the gas-phase dissociation HfF(NMe2)⁺ → HfF + NMe2⁺ (rearranged) by ωB97M-V//ωB97X-D3(BJ) (remark: not checked against measurements) → 0 K dissociation energy 2.98 eV
bare monoclinic-phase HfO2 (001) substrate, Si atom (bonded to 4 O, and to O of the surface) of intact adsorbed Si(OEt)4, surface coverage 0.95 nm⁻² by r2SCAN ΔSCF on r2SCAN+rVV10 geometries (remark: not checked against measurements; the surface is metastable, as it has a lower form; partly dissociated, with a bond stretched by over 18%; at best metastable, as a reacted form is lower) → core-level Si 2p3/2 binding-energy shift (relative to Si bonded to 4 O in gaseous Si(OEt)4) 0.59 eV, initial-state part of the Si 2p3/2 shift (relative to Si bonded to 4 O in gaseous Si(OEt)4) 1.90 eV, final-state (screening) part of the Si 2p3/2 shift (relative to Si bonded to 4 O in gaseous Si(OEt)4) -1.31 eV